Calculated properties

interstitial H near the interface of amorphous HfO2 on amorphous SiO2, 2.3 Å into the amorphous SiO2 from interface 2, bonded to 1 O at charge +1, bonded to 1 Si at charge -1 | TASK (remark: one site in one model; a metastable level in HSE06; includes a wider rearrangement of the stack; the H stays a proton, with its electrons on the stack's own atoms; not converged with the cell's size; the same calculation in HSE06 missed its lab check) | transition level above valence band of amorphous HfO2 (0/-1): 1.04 eV